formula & system & theory & remark & vibrational frequency in the harmonic approximation [cm-1] & ν̃_harm with H replaced by ²H [cm-1] \\
\hline
low-cristobalite SiO$_2$(101) (single-silanol coverage: 4.9 nm⁻²) & band of the O-H stretch of weakly hydrogen-bonded OH bonded to Si (the 3rd highest in wavenumber of 3 such; one mode per cell) at the reacting site after the step Hf-O-H* + TiCl4 → Hf-O-TiCl3* + HCl (earlier: HfCl4 binds at O-H and loses Cl as HCl, then H2O replaces the grafted group's Cl with OH, releasing HCl (three times)), 1.6 nm² cell & r2SCAN+rVV10 & such values missed their lab check in r2SCAN+rVV10; the product may have lower forms & 3614 & 2632 \\